Computed values

rev-vdW-DF2 run on clean Ag(111), ordered monolayer of the phosphonic acid C4H11O3P (R-PO(OH)2 → RPO3* + H2, R = butyl), 3.97 molecules/nm², 2 per cell (remark: this kind of calculation missed its lab check; such tilts were far too large) finished: mean tilt of the tails from the surface normal = 53.5 degrees
rev-vdW-DF2 run on clean AlN(10-10), ordered monolayer of the phosphonic acid C12H27O3P (R-PO(OH)2 → RPO3H* + H*, R = dodecyl, H* on a surface anion), 4.32 molecules/nm², 2 per cell (remark: this kind of calculation missed its lab check; such tilts were far too large; protons moved, so the layer isn't quite the equation's product; the molecules pull a cation off the surface, and may etch it) finished: mean tilt of the tails from the surface normal = 39.5 degrees
rev-vdW-DF2 run on bare rutile SnO2(110), ordered monolayer of the amine C8H19N (R-NH2 → RNH2*, R = octyl), 4.66 molecules/nm², 2 per cell (remark: this kind of calculation missed its lab check; sensitive to the slab's thickness; such tilts were far too large; not every molecule is bonded to the surface) finished: mean tilt of the tails from the surface normal = 31.5 degrees
rev-vdW-DF2 run on bare Re(0001), ordered monolayer of the carboxylic acid C19H38O2 (R-COOH → RCOO* + ½ H2, R = octadecyl), 4.36 molecules per nm², 2 per cell (remark: this kind of calculation missed its lab check; such tilts were far too large) finished: mean tilt of the tails from the surface normal = 40 degrees
rev-vdW-DF2 run on bare Ir(111), ordered monolayer of the carboxylic acid C7H6O2 (R-COOH → RCOO* + ½ H2, R = phenyl), 4.49 molecules per nm², 2 per cell (remark: this kind of calculation missed its lab check; such tilts were far too large) finished: mean tilt of the tails from the surface normal = 13 degrees
rev-vdW-DF2 run on clean RuO2(110), ordered monolayer of the phosphonic acid C18H39O3P (R-PO(OH)2 → RPO3H* + H*, R = octadecyl, H* on a surface anion), 5.1 molecules/nm², 2 per cell (remark: this kind of calculation missed its lab check; r2SCAN+rVV10's magnetism here may be an artefact; such tilts were far too large; not every molecule is bonded to the surface; protons moved, so the layer isn't quite the equation's product; without spin, though the layer may be magnetic) finished: mean tilt of the tails from the surface normal = 19 degrees
rev-vdW-DF2 run on clean Ta(110), ordered monolayer of the phosphonic acid C12H11O3P (R-PO(OH)2 → RPO3H* + ½ H2, R = biphenyl-4-yl), 5.21 molecules/nm², 2 per cell (remark: this kind of calculation missed its lab check; such tilts were far too large; a proton has passed between the heads, so the equation gives their average form) finished: mean tilt of the tails from the surface normal = 5.5 degrees
rev-vdW-DF2 run on clean Pt(111), ordered monolayer of the carboxylic acid C13H26O2 (R-COOH → RCOO* + ½ H2, R = dodecyl), 4.28 molecules/nm², 2 per cell (remark: this kind of calculation missed its lab check; such tilts were far too large) finished: mean tilt of the tails from the surface normal = 43 degrees